Task: estimate the transition-state theory on optB88-vdW//r²SCAN+rVV10 result for the reaction SiH2(NEt2)2 → C8H21N2Si* + H* (by C-H scission; SiH2(NEt2)2 = bis(diethylamino)silane) at a full inhibitor layer of butanethiol (bound by BuSH → C4H9S* + ½ H2; 5.9 per nm²), less one molecule per cell, on bare Mo(110) (1.54 nm² cell, gas at 10 Pa) (remark: not checked against measurements; an unconfirmed saddle; with estimated vibrations).
Answer: Arrhenius activation energy of the reaction from the adsorbed state (250 °C) 1.55 eV, log10 of the rate constant of the reaction from the adsorbed state in s⁻¹ (250 °C) -3.3, log10 of the reverse rate constant in s⁻¹ (250 °C) 4.0 and log10 of the reaction probability per collision (250 °C) -15.8

Task: estimate the transition-state theory on optB88-vdW//r²SCAN+rVV10 result for the reaction [C6H3N3]H* + RuO4 → [C6H3N3]ORuO2(OH)* at a full inhibitor layer of benzotriazole (bound by benzotriazole → C6H4N3* + ½ H2; 5.0 per nm²) on clean TiN (100) facet (1.78 nm² cell, gas at 10 Pa) (remark: not checked against measurements; from a constrained structure, not a true saddle; the adsorbed precursor is ionized, so this holds only at about one per cell; the true top may be higher; with estimated vibrations).
Answer: Arrhenius activation energy of the reaction from the adsorbed state (250 °C) 0.66 eV and log10 of the rate constant of the reaction from the adsorbed state in s⁻¹ (250 °C) 4.4

Q: What does transition-state theory on rev-vdW-DF2//r²SCAN+rVV10 give for the reaction C6H9* + H2O → hexyne + OH* at a full inhibitor layer of 3-hexyne (bound by hexyne → C6H9* + ½ H2; 3.2 per nm²) on clean Ru(0001) surface (1.57 nm² cell, gas at 10 Pa) (remark: r2SCAN+rVV10 missed its lab check on layers' densities and losses; a higher saddle may lie on the way)?
A: The Arrhenius activation energy of the reaction from the adsorbed state (250 °C) is 0.73 eV, the log10 of the rate constant of the reaction from the adsorbed state in s⁻¹ (250 °C) is 5.7, the log10 of the reverse rate constant in s⁻¹ (250 °C) is 4.1 and the log10 of the reaction probability per collision (250 °C) is -16.8.

Task: estimate the transition-state theory on HSE06-D3(BJ)//r²SCAN+rVV10 result for the reaction O-H* + Ru(EtCp)2 → O-Ru(EtCp)* + EtCpH (Ru(EtCp)2 = bis(ethylcyclopentadienyl)ruthenium) at a full inhibitor layer of butanoic acid (bound by nPrCOOH + OH* → C4H7O2* + H2O; 3.4 per nm²), less one molecule per cell, on amorphous SiO2 with 4.1×10¹⁴ OH/cm² (1.45 nm² cell, gas at 10 Pa) (remark: not checked against measurements; an unconfirmed saddle; one patch of a glass that a learned potential made; the slab has a lower form; with estimated vibrations).
Answer: Arrhenius activation energy of the reaction from the adsorbed state (250 °C) 2.17 eV, log10 of the rate constant of the reaction from the adsorbed state in s⁻¹ (250 °C) -9.8, log10 of the reverse rate constant in s⁻¹ (250 °C) 7.3 and log10 of the reaction probability per collision (250 °C) -21.5

Q: What does transition-state theory on rev-vdW-DF2//r²SCAN+rVV10 give for the reaction [C5H7O2]* + AlMe2(OiPr) → Me* + [C5H7O2]AlMe(OiPr)* (AlMe2(OiPr) = isopropoxodimethylaluminium) at a full inhibitor layer of acetylacetone (enol) (bound by Hacac → C5H7O2* + ½ H2; 2.7 per nm²) on clean Cu(111) surface (1.48 nm² cell, gas at 10 Pa) (remark: not checked against measurements; from a constrained structure, not a true saddle; with estimated vibrations)?
A: The Arrhenius activation energy of the reaction from the adsorbed state (250 °C) is 0.10 eV, the log10 of the rate constant of the reaction from the adsorbed state in s⁻¹ (250 °C) is 12.1 and the log10 of the reaction probability per collision (250 °C) is 0.0.

Q: What does transition-state theory on optB88-vdW//r²SCAN+rVV10 give for the reaction [CH3O3S]* + HfCp(NMe2)3 → NMe2* + [CH3O3S]Hf(C5H5)(NMe2)2* (HfCp(NMe2)3 = (cyclopentadienyl)tris(dimethylamido)hafnium) at a full inhibitor layer of methanesulfonic acid (bound by MeSO3H + OH* → CH3SO3* + H2O; 4.2 per nm²) on amorphous HfO2 with 6.7×10¹⁴ OH/cm² (1.19 nm² cell, gas at 10 Pa) (remark: not checked against measurements; from a constrained structure, not a true saddle; one patch of a glass that a learned potential made; with estimated vibrations)?
A: The Arrhenius activation energy of the reaction from the adsorbed state (250 °C) is 1.89 eV, the log10 of the rate constant of the reaction from the adsorbed state in s⁻¹ (250 °C) is -10.1 and the log10 of the forward rate per site in s⁻¹, ignoring the reverse reaction (250 °C) is -16.7.

Q: What does transition-state theory on rev-vdW-DF2//r²SCAN+rVV10 give for the reaction HfCp(NMe2)3 → Hf(C5H5)(NMe2)2* + NMe2* (HfCp(NMe2)3 = (cyclopentadienyl)tris(dimethylamido)hafnium) at a full inhibitor layer of hexanethiol (bound by HexSH → C6H13S* + ½ H2; 6.1 per nm²) on clean W(110) surface (1.48 nm² cell, gas at 10 Pa) (remark: not checked against measurements; a structure isn't fully relaxed; a surface atom is drawn up, over an unknown barrier; from a constrained structure, not a true saddle; with estimated vibrations)?
A: The Arrhenius activation energy of the reaction from the adsorbed state (250 °C) is 10.39 eV, the log10 of the rate constant of the reaction from the adsorbed state in s⁻¹ (250 °C) is -91.9 and the log10 of the reaction probability per collision (250 °C) is -108.8.

Q: What does transition-state theory on HSE06-D3(BJ)//r²SCAN+rVV10 give for the reaction O-H* + WCl5 → O-WCl4* + HCl at a full inhibitor layer of acetylacetone (enol) (bound by Hacac + OH* → C5H7O2* + H2O; 3.6 per nm²), less one molecule per cell, on amorphous Al2O3 with 7.2×10¹⁴ OH/cm² (1.11 nm² cell, gas at 10 Pa) (remark: not checked against measurements; from a constrained structure, not a true saddle; one patch of a glass that a learned potential made; the slab has a lower form; the top may be a constrained point on the way into the layer; with estimated vibrations)?
A: The Arrhenius activation energy of the reaction from the adsorbed state (400 °C) is 0.67 eV, the log10 of the rate constant of the reaction from the adsorbed state in s⁻¹ (400 °C) is 8.2 and the log10 of the reaction probability per collision (400 °C) is -1.3.

Q: What does transition-state theory on r²SCAN+rVV10 give for the reaction Mo(cht)(CO)3 → Mo(cht)(CO)2* + CO (Mo(cht)(CO)3 = tricarbonyl(cycloheptatriene)molybdenum) on β-Si3N4(0001) with 6.0 OH and 6.0 NH per nm² (1.50 nm² cell, gas at 10 Pa) (remark: this method missed its lab check on sticking probabilities; a higher saddle may lie on the way; the slab has a lower form)?
A: The Arrhenius activation energy of the reaction from the adsorbed state (250 °C) is 1.45 eV, the log10 of the prefactor of the reaction from the adsorbed state in s⁻¹ (250 °C) is 12.6, the log10 of the rate constant of the reaction from the adsorbed state in s⁻¹ (250 °C) is -1.4, the log10 of the reverse rate constant in s⁻¹ (250 °C) is 8.6 and the log10 of the reaction probability per collision (250 °C) is -12.6.

Q: What does transition-state theory on HSE06-D3(BJ)//r²SCAN+rVV10 give for the reaction C4H12NOSi* + H2O → C4H13NOSi + OH* at a full inhibitor layer of bis(dimethylamino)dimethylsilane (bound by SiMe2(NMe2)2 + H* → SiC4H12N* + C2H7N; 1.4 per nm²) on OH-covered Cu2O(100) (5.6 bridging OH per nm²), a model for native Cu oxide (1.43 nm² cell, gas at 10 Pa) (remark: r2SCAN+rVV10 missed its lab check on layers' densities and losses; the saddle may be that of another motion)?
A: The Arrhenius activation energy of the reaction from the adsorbed state (250 °C) is 1.85 eV, the log10 of the rate constant of the reaction from the adsorbed state in s⁻¹ (250 °C) is -4.5, the log10 of the reverse rate constant in s⁻¹ (250 °C) is 12.4 and the log10 of the reaction probability per collision (250 °C) is -16.4.

Q: What does transition-state theory on optB88-vdW//r²SCAN+rVV10 give for the reaction Mo(CO)6 → Mo(CO)5* + CO on AlN(0001), with NH2 on three in four of the top Al atoms and NH3 on the rest (1.00 nm² cell, gas at 10 Pa) (remark: r2SCAN+rVV10 missed its lab check on sticking probabilities; the polar slab has an unscreened field)?
A: The Arrhenius activation energy of the reaction from the adsorbed state (250 °C) is 1.33 eV, the log10 of the rate constant of the reaction from the adsorbed state in s⁻¹ (250 °C) is 0.3, the log10 of the reverse rate constant in s⁻¹ (250 °C) is 4.2 and the log10 of the reaction probability per collision (250 °C) is -12.2.

Q: What does transition-state theory on HSE06-D3(BJ)//r²SCAN+rVV10 give for the reaction Si-H* + aniline → Si-NHPh* + H2 on Si(110), with one H on each top Si atom (1.25 nm² cell, gas at 10 Pa) (remark: r2SCAN+rVV10 missed its lab check on sticking probabilities; with estimated vibrations)?
A: The Arrhenius activation energy of the reaction from the adsorbed state (250 °C) is 2.08 eV, the log10 of the rate constant of the reaction from the adsorbed state in s⁻¹ (250 °C) is -8.6, the log10 of the reverse rate constant in s⁻¹ (250 °C) is -7.2 and the log10 of the reaction probability per collision (250 °C) is -20.6.

Q: What does transition-state theory on ωB97M-V//r²SCAN+rVV10 give for the reaction Ru(CO)3(tmm·H)* + H2 → RuH(CO)3(tmm·H)* + H* (with that H on an atom that held the fragment, and then RuC7H8O3 leaves to the gas) on non-crystalline Ta2O5 with 4.7 OH groups per square nanometre and Ru(CO)3(tmm·H) grafted onto O by reaction of Ru(tmm)(CO)3 with a surface O-H group (1.27 nm² cell, gas at 10 Pa) (remark: not checked against measurements; one patch of a glass that a learned potential made; the slab has a lower form)?
A: The Arrhenius activation energy of the reaction from the adsorbed state (250 °C) is 1.12 eV, the log10 of the rate constant of the reaction from the adsorbed state in s⁻¹ (250 °C) is 0.5, the log10 of the reverse rate constant in s⁻¹ (250 °C) is -1.0, the Arrhenius activation energy of desorption of the gaseous product (250 °C) is 1.04 eV, the log10 of the rate constant of desorption of the gaseous product in s⁻¹ (250 °C) is 9.2 and the log10 of the reaction probability per collision (250 °C) is -9.2.

Q: What does transition-state theory on r²SCAN+rVV10 give for the reaction [C4H9O3P]H* + MoCl5 → [C4H9O3P]MoCl4* + HCl at a full inhibitor layer of butylphosphonic acid (bound by BuPO3H2 + OH* → PC4H10O3* + H2O; 1.4 per nm²), less one molecule per cell, on amorphous WO3 with 4.1 OH per nm² (a model of tungsten's native oxide) (1.46 nm² cell, gas at 10 Pa) (remark: not checked against measurements; from a constrained structure, not a true saddle; one patch of a glass that a learned potential made; the true top may be higher; with estimated vibrations)?
A: The Arrhenius activation energy of the reaction from the adsorbed state (400 °C) is 0.63 eV, the log10 of the prefactor of the reaction from the adsorbed state in s⁻¹ (400 °C) is 13.2, the log10 of the rate constant of the reaction from the adsorbed state in s⁻¹ (400 °C) is 8.5 and the log10 of the reaction probability per collision (400 °C) is -1.9.

Q: What does transition-state theory on ωB97M-V//r²SCAN+rVV10 give for the reaction C2H5O* + H2O → EtOH + OH* at a full inhibitor layer of ethanol (bound by EtOH + OH* → C2H5O* + H2O; 4.1 per nm²) on amorphous TiO2 with 4.1×10¹⁴ OH/cm² (1.46 nm² cell, gas at 10 Pa) (remark: r2SCAN+rVV10 missed its lab check on layers' densities and losses; one patch of a glass that a learned potential made)?
A: The Arrhenius activation energy of the reaction from the adsorbed state (250 °C) is 0.80 eV, the log10 of the rate constant of the reaction from the adsorbed state in s⁻¹ (250 °C) is 5.1, the log10 of the reverse rate constant in s⁻¹ (250 °C) is 9.4, the Arrhenius activation energy of desorption of the gaseous product (250 °C) is 0.65 eV, the log10 of the rate constant of desorption of the gaseous product in s⁻¹ (250 °C) is 11.4 and the log10 of the reaction probability per collision (250 °C) is -4.5.

Task: estimate the transition-state theory on optB88-vdW//r²SCAN+rVV10 result for the reaction aniline → NHPh* + H* (by N-H scission, opening one of the surface's Si-Ge bonds) on Si0.5Ge0.5(100), with OH on each dimer's Si and H on its Ge, on alternate sides of the row (1.22 nm² cell, gas at 10 Pa) (remark: r2SCAN+rVV10 missed its lab check on sticking probabilities; a higher saddle may lie on the way; one random arrangement of the alloy).
Answer: Arrhenius activation energy of the reaction from the adsorbed state (250 °C) 0.91 eV, log10 of the rate constant of the reaction from the adsorbed state in s⁻¹ (250 °C) 3.2, log10 of the reverse rate constant in s⁻¹ (250 °C) 2.2 and log10 of the forward rate per site in s⁻¹, ignoring the reverse reaction (250 °C) -2.8

Task: estimate the transition-state theory on optB88-vdW//r²SCAN+rVV10 result for the reaction O-H* + Hf(NMe2)4 → O-Hf(NMe2)3* + HNMe2 (Hf(NMe2)4 = tetrakis(dimethylamido)hafnium) at a full inhibitor layer of bis(dimethylamino)dimethylsilane (bound by SiMe2(NMe2)2 + H* → SiC4H12N* + C2H7N; 2.3 per nm²), less one molecule per cell, on hydroxylated monoclinic ZrO2(-111), with 4.5 bridging OH per nm² (1.33 nm² cell, gas at 10 Pa) (remark: not checked against measurements; with estimated vibrations).
Answer: Arrhenius activation energy of the reaction from the adsorbed state (250 °C) 0.50 eV, log10 of the rate constant of the reaction from the adsorbed state in s⁻¹ (250 °C) 8.3, log10 of the reverse rate constant in s⁻¹ (250 °C) 8.8 and log10 of the reaction probability per collision (250 °C) 0.0

Q: What does transition-state theory on HSE06-D3(BJ)//r²SCAN+rVV10 give for the reaction MoO2Cl* + H2 → MoHO2* + HCl on amorphous MoO3 with 4.1 OH per nm² (a model of molybdenum's native oxide), carrying the product of O-H* + MoO2Cl2 → O-MoO2Cl* + HCl (1.46 nm² cell, gas at 10 Pa) (remark: not checked against measurements; an approximate top, which may be no true saddle; one patch of a glass that a learned potential made; the precursor's own reaction is doubtful; with estimated vibrations)?
A: The Arrhenius activation energy of the reaction from the adsorbed state (250 °C) is 1.20 eV, the log10 of the rate constant of the reaction from the adsorbed state in s⁻¹ (250 °C) is -2.2, the log10 of the reverse rate constant in s⁻¹ (250 °C) is 9.2 and the log10 of the reaction probability per collision (250 °C) is -14.3.